Computed values

crystal; symmetry; case; theory; remark; average defect scattering rate of 4 THz phonons from the force-constant difference alone [ns⁻¹]; average defect scattering rate of 6 THz phonons from the force-constant difference alone [ns⁻¹]; average defect scattering rate of 8 THz phonons from the force-constant difference alone [ns⁻¹]; average defect scattering rate of 12 THz phonons from the force-constant difference alone [ns⁻¹]; average defect scattering rate of 16 THz phonons from the force-constant difference alone [ns⁻¹]; average defect scattering rate of 24 THz phonons from the force-constant difference alone [ns⁻¹]
C; Fd-3m; Ir on C's site, charge +1, no free-carrier scattering, 1e20 defects/cm³; PBEsol (partly with r2SCAN force constants) + T-matrix and Boltzmann transport; "the same calculation in r2SCAN missed its lab check on dopants that give free carriers; from a small supercell, whose images affect the defect strongly"; 0.13; 0.71; 2.5; 28; 160; 86